Calculated properties

We ran r2SCAN+rVV10 on the reaction [C2F3O2]* + Hf(NMe2)4 → NMe2* + [C2F3O2]Hf(NMe2)3 (Hf(NMe2)4 = tetrakis(dimethylamido)hafnium) at a full inhibitor layer of CF3COOH (bound by CF3COOH + OH* → C2O2F3* + H2O; 3.4 per nm²) on amorphous SiO2 with 4.1 OH per nm² (1.45 nm² cell) (remark: not checked against measurements; a higher saddle may lie on the way; from a constrained structure, not a true saddle; one patch of a glass that a learned potential made; the slab has a lower form) and found that its E_TS − E(separated reactants) is -0.70 eV.